Computed values

Crystal  System  Theory  Remark  Lowest segregation energy, referenced to a substitutional site in bulk CoSi (negative values favour segregation) [eV]
Cl substituting for Co at the coincidence interface of B20 CoSi(001) with TiN(001)  solute coverage 1 atom per 0.77 nm², 4:9 coincidence cell, 0° rotation, TiN strained -2.4% and -2.4%  DFT (r2SCAN)  not checked against measurements; an idealized interface, with no sites tried inside the TiN; r2SCAN probably overstates its magnetism; the host has moments that may be an artifact; the interface was relaxed in a higher electronic state; the solute relaxes over 1 Å off that site  -4.15